Crystal & Symmetry & Case & Functional & Result \\
\hline
TiS & P-6m2 & substitutional Cl on the S site (ClS), site fraction 1/27 & WC & density of states within about 0.4 eV of the Fermi level 0.350 states/eV per atom \\
HfSnK2Se4 & P2/m & substitutional In on the Sn site (InSn), site fraction 1/4 & BEEF-vdW & theoretical widest gap near the Fermi level 0.454 eV; theoretical gap between filled and empty levels 0.000 eV \\
PtPdAgGa & P4mm & Zn substituting for Pt, 25% Zn & HSE06 hybrid DFT & density of states within about 0.4 eV of the Fermi level 0.271 states/eV per atom \\
Mn5Si3 & P63/mcm & Sn substituting for Si, 1 in 12 & r2SCAN meta-GGA & density of states within about 0.4 eV of the Fermi level 0.422 states/eV per atom; spin polarisation near the Fermi level -22.05 %; net spin moment of the cell 57.23 μB; largest spin moment on one atom 3.477 μB \\